Simulation summary

Bismuth on the antimony site (4-fold site) in Ba2Cu4GeSb3 in C222 (1/9 substitution) was studied in DFT (r2SCAN), where its electronic density of states near the Fermi level (within about 0.4 eV) equals 0.343 states/eV per atom.
Within hybrid DFT (HSE06), manganese on the platinum site in Pt3In7 in Im-3m (1/12 substitution) is found to have an electronic density of states near the Fermi level (within about 0.4 eV) of 0.225 states/eV per atom, an electron spin polarization in an energy window around E_F of -14.19 % and a largest on-site spin moment of 4.233 μB.
Within DFT-PBEsol, a neutral aluminum monovacancy in ZrTa2AlC2 in P63/mmc (48-atom supercell) (remark: doubtful: the average over energy may be far from the value at the Fermi level itself, and can even change the other way) is found to have an electronic density of states near the Fermi level (within about 0.4 eV) of 0.347 states/eV per atom.
Within DFT-PBEsol, FeAl5 in Pmma is found to have an electronic density of states near the Fermi level (within about 0.4 eV) of 0.375 states/eV per atom, a Hill-averaged shear modulus G_H of 61.02 GPa, an aggregate Young's modulus Y (VRH) of 153.0 GPa, a Poisson's ratio (Voigt–Reuss–Hill average) of 0.254, a longitudinal wave speed c_L in a polycrystal of 7.211 km s⁻¹ and a polycrystalline transverse sound velocity of 4.142 km s⁻¹.
Within DFT (r2SCAN), a neutral niobium monovacancy in Nb2VPd9 in P4/mmm (24-atom supercell) (remark: doubtful) is found to have an electronic density of states near the Fermi level (within about 0.4 eV) of 0.512 states/eV per atom and an electron spin polarization in an energy window around E_F of 36.08 %.
Within DFT-PBEsol, a neutral arsenic monovacancy (site 2 of 4) in ordered Zr0.75Ti0.25As in P3m1 (32-atom supercell) is found to have an electronic density of states near the Fermi level (within about 0.4 eV) of 0.457 states/eV per atom.
Within r2SCAN+D3(BJ)-ATM+SOC, Pt5Sn2 in P4/mmm is found to have an electronic density of states near the Fermi level (within about 0.4 eV) of 0.273 states/eV per atom.
Within vdW-DF, tellurium on the arsenic site (next to 3 B and 1 In) in InB5P3As3 in Cm (1/9 substitution) is found to have an electronic density of states near the Fermi level (within about 0.4 eV) of 0.186 states/eV per atom.
FeCo3 in Pm-3m was studied in hybrid DFT (HSE06), where its electronic density of states near the Fermi level (within about 0.4 eV) equals 0.426 states/eV per atom, its electron spin polarization in an energy window around E_F equals -46.10 % and its largest on-site spin moment equals 3.220 μB.
Ca2Pd6Ga in C2/m was studied in hybrid DFT (HSE06), where its electronic density of states near the Fermi level (within about 0.4 eV) equals 0.255 states/eV per atom.
A neutral H interstitial in BaZnIn6 in P4/mmm (32-atom cell) was studied in r2SCAN+D3(BJ)-ATM, where its electronic density of states near the Fermi level (within about 0.4 eV) equals 0.268 states/eV per atom.
Palladium on the gold site in delta-AuSn in P63/mmc (1/16 substitution) was studied in HSE03, where its electronic density of states near the Fermi level (within about 0.4 eV) equals 0.304 states/eV per atom.